Simulation summary

- NdNiGa (P4/nmm): r²SCAN bulk modulus B 71 GPa
- Hf₃Si₃As₂Te (C2/m): r²SCAN bulk modulus B 120 GPa
- Li3GaF6 (Ia-3): r²SCAN+rVV10 bulk modulus B 65 GPa
- ThCu4Cd (F-43m): r²SCAN bulk modulus B 120 GPa
- PtGe₃O₈ (P4̄2₁m): GGA-PBEsol bulk modulus B 239 GPa
- EuAg₂₃MgRh₇F₄₈ (P1): r²SCAN bulk modulus B 63 GPa
- Nb₄MoO₁₃ (Pm): r²SCAN bulk modulus B 134 GPa
- SrLaV2O6 (Fm-3m): r²SCAN bulk modulus B 200 GPa
- Hf₄TaGe₃ (I4/mcm): GGA-PBEsol bulk modulus B 155 GPa
- MgNi₂H₃ (Cmce): r²SCAN bulk modulus B 128 GPa
- CsLi₃Ni₁₀Te₂O₁₈ (C2/m): r²SCAN+U bulk modulus B 87 GPa
- YPd₄AgHg (Cmmm): r²SCAN bulk modulus B 122 GPa
- Er₂Pt₉Ga₃ (C2/c): r²SCAN bulk modulus B 187 GPa
- Be₂SnGeP₄ (P222₁): r²SCAN+rVV10 bulk modulus B 86 GPa
- TiMnGe (Pnma): r²SCAN bulk modulus B 118 GPa
- Bi₃SbSe₆ (Pmc2₁): r²SCAN+rVV10 bulk modulus B 29 GPa
- anti-bixbyite Mg₃As₂: r²SCAN+rVV10 bulk modulus B 56 GPa
- Ti₃VO₆ (R3): r²SCAN bulk modulus B 220 GPa
- Cs₄BaCaH₈ (Cmmm): r²SCAN bulk modulus B 15 GPa
- PbSbF₇ (P1̄): r²SCAN bulk modulus B 30 GPa
- AlCrF6 (R-3): r²SCAN bulk modulus B 43 GPa
- Nb₈AsS (P4mm): r²SCAN bulk modulus B 118 GPa
- LiAlTeSe (Pna21): r²SCAN+rVV10 bulk modulus B 35 GPa
- Cu2Ge2Te3 (R-3m): r²SCAN bulk modulus B 58 GPa
- WZnGa2 (I4/mmm): r²SCAN+rVV10 bulk modulus B 172 GPa
- KGd(CO3)2 (C2/c): r²SCAN bulk modulus B 57 GPa
- SrTeO₄ (Pbcn): r²SCAN bulk modulus B 83 GPa
- WMoC (Pca2₁): r²SCAN bulk modulus B 331 GPa
- Mg₈MoCd₇AlSn₁₅As₃₂ (P4̄): r²SCAN+rVV10 bulk modulus B 57 GPa
- AcAl3Te6 (P4/ncc): r²SCAN+rVV10 bulk modulus B 26 GPa
- GaSe2 (P-1): r²SCAN+rVV10 bulk modulus B 23 GPa
- K₃IrO₅ (Immm): r²SCAN bulk modulus B 57 GPa